Simulation summary

* third saddle point on the path by which the H₂PO₄⁻ anion cleaves the Si–N bond of the silicon nitride model compound Si(OH)₂F-NHSiH₃ in water, 3 further explicit waters, etchant at 1 mol/L, associative path; at this point: Si-N breaks: B3LYP-D4/C-PCM Si–N distance to the leaving group 2.789 angstrom, imaginary frequency (absolute value) 54 cm-1